Simulation summary

With r2SCAN-D4//ωB97X-D3(BJ), we obtain for the dissociation of SiCl2(NH3) into SiCl(NH3) and Cl in the gas phase (remark: not checked against measurements) a BDE at 0 K of 4.39 eV. With PBE0-D3(BJ)//ωB97X-D3(BJ), we obtain for the gas-phase dissociation C2H5Br → C2H5 + Br (parent molecule: bromoethane) (remark: not checked against measurements) a BDE at 0 K of 2.93 eV. With PBE0-D3(BJ)//ωB97X-D3(BJ), we obtain for the gas-phase dissociation c-C3F6O → C3F5O (SMILES FC(F)(F)[C]1OC1(F)F) + F (parent molecule: hexafluoropropylene oxide) (remark: not checked against measurements) a BDE at 0 K of 4.92 eV. With PBE0-D3(BJ)//ωB97X-D3(BJ), we obtain for the dissociation of gaseous BH3(OH2) into BH3 and H2O (remark: not checked against measurements) a BDE at 0 K of 0.55 eV. Calculations on the gas-phase dissociation GeOCl2 → GeCl2 + O with CCSD(T)//ωB97X-D3(BJ) (remark: not checked against measurements) yield a BDE at 0 K of 3.43 eV. With B2GP-PLYP-D3(BJ)//ωB97X-D3(BJ), we obtain for the gas-phase dissociation GaMe3(NMe3) → GaMe2(NMe3) + CH3 (remark: not checked against measurements) a BDE at 0 K of 3.32 eV. Calculations on the gas-phase dissociation MoMeCl5 → MoCl5 + CH3 with r2SCAN-D4//ωB97X-D3(BJ) (remark: not checked against measurements) yield a BDE at 0 K of 0.44 eV. With PBE0-D3(BJ)//ωB97X-D3(BJ), we obtain for the gas-phase dissociation AlMeCl2 → AlCl2 + CH3 (remark: not checked against measurements) a BDE at 0 K of 3.43 eV. With r2SCAN-D4//ωB97X-D3(BJ), we obtain for the dissociation of HfF2 into HfF and F in the gas phase (remark: not checked against measurements; the spin-orbit correction may lower a closed shell slightly too much) a BDE at 0 K of 6.85 eV. With ωB97M-V//ωB97X-D3(BJ), we obtain for the dissociation of MoClBr into MoCl and Br in the gas phase (remark: not checked against measurements) a BDE at 0 K of 3.26 eV. With PBE0-D3(BJ)//ωB97X-D3(BJ), we obtain for the dissociation of MoCl3 into MoCl2 and Cl in the gas phase (remark: not checked against measurements) a BDE at 0 K of 3.95 eV. With B2GP-PLYP-D3(BJ)//ωB97X-D3(BJ), we obtain for the dissociation of GaCl(NH3) into Ga(NH3) and Cl in the gas phase (remark: not checked against measurements) a BDE at 0 K of 4.77 eV. Calculations on the dissociation of gaseous B(NH2)3 into B(NH2)2 and NH2 with PBE0-D3(BJ)//ωB97X-D3(BJ) (remark: not checked against measurements) yield a BDE at 0 K of 5.19 eV. Calculations on the gas-phase dissociation WH2Cl2 → WH2Cl + Cl with CCSD(T)//ωB97X-D3(BJ) (remark: not checked against measurements) yield a BDE at 0 K of 4.41 eV. With r2SCAN-D4//ωB97X-D3(BJ), we obtain for the dissociation of CClI3 into CI3 and Cl in the gas phase (remark: not checked against measurements) a BDE at 0 K of 2.60 eV. With ωB97M-V//ωB97X-D3(BJ), we obtain for the gas-phase dissociation InMe(NMe2)2 → In(NMe2)2 + CH3 (remark: not checked against measurements) a BDE at 0 K of 2.73 eV.